Crystal & Space group & System & Method & Remark & Ideal tensile strength σ$_{ideal}$ at the first Cauchy stress maximum [GPa] & Theoretical strength as a fraction of the modulus of elasticity E \\
\hline
tungsten sulfide (WS$_{2}$) & P6$_{3}$/mmc & polytype 2H, tensile axis [10$\bar{1}$0], other σ$_{ij}$ = 0 & r²SCAN+rVV10 & this method missed its lab check & 29.0 & 0.120 \\
tin sulfide (SnS$_{2}$) & P$\bar{3}$m1 & 1T, tension along [2$\bar{1}$$\bar{1}$0], other stresses relaxed & r²SCAN+rVV10 & this method missed its lab check; in r2SCAN+rVV10 an instability sets in before the peak & 12.2 & 0.100 \\